Calculated properties

Task: estimate the harmonic transition-state theory on r2SCAN+rVV10//rev-vdW-DF2 result for the reaction Ru(EtCp)(dmpd)* + O* → Ru(dmpd)* + cyclo[C(CH2CH3)(O)CHCHCHCH]* on Ru(0001) precovered with 7.5 O per nm² (1.59 nm² cell, dmpd: 2,4-dimethylpentadienyl) (remark: the same calculation in rev-vdW-DF2 missed its lab check on clean surfaces' barriers; the path may rise further; only an estimate, as no saddle converged; may be too fast, as any rise to the separated fragments isn't counted).
Answer: log10 of the forward rate constant in s⁻¹ at 200 °C, per site at unit coverages -12.7, log10 of the forward rate constant in s⁻¹ at 300 °C, per site at unit coverages -8.0 and log10 of the forward rate constant in s⁻¹ at 400 °C, per site at unit coverages -4.8